DFT results

[PBEsol] Pb2Ti3O8 (space group C2/m), +0.5% biaxial strain in the (010) plane: lowest zone-center optical phonon frequency (negative if imaginary) = 72.86 cm-1, ε∞ (isotropic average) = 6.332, zero-frequency electronic refractive index (directional average) = 2.516